First-principles data

Compound, Space group, Case, Method, Remark, Result
elementary step Ti(NH2)Br2* → Ti(NH2)Br* + Br* at the N/Ti-terminated (100) surface of TiN, -, -, optB88-vdW//rev-vdW-DF2, this method puts whole depositions too far uphill, "reaction energy relative to isolated adsorbed species, without coadsorbate interactions 0.58 eV"
H3PO4-promoted Si–N hydrolysis of the silicon nitride model cluster Si(NH2)3-N(SiH3)2 in water, -, "3 additional explicit water molecules, 1 M etchant, associative mechanism", LC-ωPBE-D3(BJ)/SMD//B3LYP-D4, "this method missed its lab check; in ωB97M-V/SMD it lies below a neighboring minimum, so is no barrier from that side", Gibbs free energy of TS3 (H transfer) relative to the separated reactants at 25 °C -60.3 kJ mol⁻¹
the Cu vacancy on fcc Cu(331), -, ideal cut, PBEsol + transition-state theory with r2SCAN vibrations, the same calculation in r2SCAN missed its lab check on pure metals' adatoms, decimal logarithm of the defect diffusivity in cm²/s for surface migration across [-110] at 300 °C -11.4; log10 of the surface diffusivity δD_s perpendicular to [-110] in cm³/s at 100 °C -29.9; log10 of the surface diffusivity δD_s perpendicular to [-110] in cm³/s at 300 °C -22.1; log10 of the surface diffusivity δD_s perpendicular to [-110] in cm³/s at 400 °C -19.9
In2O3 in the amorphous phase, -, "O atom (bonded to 3 In; 3.21 Å from the defect) at an O vacancy holding one H (charge -1; as H on metal; the missing O was bonded to 3 In; nearest metals In at 1.4 Å, In at 1.9 Å, In at 2.3 Å, In at 3.1 Å and In at 3.8 Å)", r2SCAN, "not checked against measurements; a learned potential made the glass; metals trap two of the electrons, and in HSE06 such forms are almost never as stable as charge +1; without the cell's charged background, about 0.2 eV higher per unit of positive charge; with the core hole its sign may differ", initial-state O 1s core-level shift (CLS) from the mean O binding energy in the defect-free film -0.10 eV; initial-state chemical shift of the O 1s XPS binding energy from the same atom's defect-free value -0.05 eV
ZrBr, R-3m, -, rev-vdW-DF2, not checked against measurements; its phonons are doubtful, "ΔfG at T = 200 °C, harmonic, referenced to Zr(s) + Br2(g) at p(Br2) = 1 bar -0.962 eV atom⁻¹; ΔfG at T = 300 °C, harmonic, referenced to Zr(s) + Br2(g) at p(Br2) = 1 bar -0.918 eV atom⁻¹; ΔfG at T = 400 °C, harmonic, referenced to Zr(s) + Br2(g) at p(Br2) = 1 bar -0.873 eV atom⁻¹"
the reaction MoO(CH3)Cl2* → MoO(CH3)Cl* + Cl* on Mo(110), -, -, RPBE//rev-vdW-DF2, this method puts whole depositions too far uphill; a bond is so stretched that an adsorbate may be little more than its pieces, "reaction energy relative to isolated adsorbed species, without coadsorbate interactions -0.27 eV"
"SiH2Cl2 adsorbed on the ScSi (010) face terminated by scandium and silicon (c axis shortest, b axis longest)", -, -, RPBE//rev-vdW-DF2, "the same calculation in rev-vdW-DF2 missed its lab check; some starts fell apart, so it may be short-lived", "adsorbate binding energy (negative = attractive) -1.57 eV; formation energy (gas-phase references: HCl, SiH4, H2) -2.99 eV"
O interstitial in amorphous In-Zn-O (In:Zn = 2:1), -, "at a site where it rests at charge 0 as a peroxide ion, with O bonded to In at 2.26 Å, In at 2.31 Å, In at 2.34 Å, and O bonded to In at 2.22 Å, In at 2.33 Å, Zn at 2.47 Å", HISS, "a learned potential made the glass; not checked against measurements, and a related check on crystals missed; a single hole may be bound too weakly; one site in one model", defect correlation energy U_eff -1.14 eV
gas-phase dissociative ionization e⁻ + Hdmae → (CH3)2NCHCH2OH + H⁺ + 2 e⁻, -, parent molecule: 2-dimethylaminoethanol, ωB97M-V//ωB97X-D3(BJ), -, thermochemical threshold at 0 K 17.30 eV
SrZn11, I4_1/amd, after r2SCAN structural relaxation, r2SCAN + Boltzmann transport with a constant relaxation time, this method missed its lab check on Hall coefficients for a constant mean free path; the mean Hall coefficient's sign depends on the scattering that is assumed, "weak-field ordinary Hall coefficient at 295 K with the magnetic field along the a axis -1.43 ×10⁻¹⁰ m³/C; ordinary Hall coefficient R0 in the low-field limit (T = 295 K, H ∥ c, negative for electrons) -0.718 ×10⁻¹⁰ m³/C; orientationally averaged weak-field ordinary Hall coefficient at 295 K -1.19 ×10⁻¹⁰ m³/C"
Ru, P6_3/mmc, "P_i center, most stable position, P coordination: 6 Ru", r2SCAN, -, QTAIM atomic charge q(P) 0.21 e; volume of the P atom's Bader basin 9.1 Å³
"wurtzite Al0.75Sc0.25N with carbon and oxygen impurities occupying 4.17% and 4.17% of the anion sublattice, respectively", -, "unstressed, disorder represented by a single Al36Sc12C2N44O2 quasirandom cell", PBEsol, -, "low-frequency dielectric constant for E ⊥ c, clamped cell 9.69; ε33^S (static) 15.20"